Simulation summary

When NaCd2SbTe [P3m1, #156] (temperature: 600) is calculated with self-consistent phonons (a learned potential corrected by r²SCAN, on DFT's structure as the potential relaxed it when warm), the lowest static frequency in the superlattice at 600 K by SCPH in a potential corrected to r2SCAN is 12 cm⁻¹, the static frequency of the softest mode that doubles the cell at 600 K by SCPH in a potential corrected to r2SCAN is 21 cm⁻¹, the static frequency of the lowest optical mode at Γ at 600 K by SCPH in a potential corrected to r2SCAN is 35 cm⁻¹, the static frequency of the lowest optical mode at Γ, if it's polar, at 600 K by SCPH in a potential corrected to r2SCAN is 35 cm⁻¹, the anharmonicity σ at 600 K by SCPH in a potential corrected to r2SCAN is 0.46 and the vibrational free energy at 600 K by SCPH in a potential corrected to r2SCAN is -252.6 meV per atom.